{"formula": "(100) CaNiPN surface", "sg": "P4/nmm, No. 129", "case": "5.4 Å thick film", "xc": "PBEsol", "DOS within ~0.2 eV of E_F [states/eV per atom]": 0.329}
{"formula": "MgAu2Ga", "sg": "P63/mmc", "case": "(10-10) surface, 7.6 Å film", "xc": "vdW-DF-cx", "remark": "doubtful", "DOS within ~0.2 eV of E_F [states/eV per atom]": 0.341}